First-principles data

| formula | space group | case | theory | remark | result |
|---|---|---|---|---|---|
| cubic ScZr3N4 | Pm-3m, no. 221 | point defect B(i) | r²SCAN | with one N atom pushed out of its site, sensitive to the k-mesh | binding energy of one added B atom -3.77 eV |
| orthorhombic Ba3Nb16O23 | Cmmm, no. 65 | point defect B(i) | r²SCAN | - | binding energy of one added B atom 0.21 eV; volume that one added B atom takes up 8.6 Å³; change of the cell's net moment with one B atom added 0.00 μB |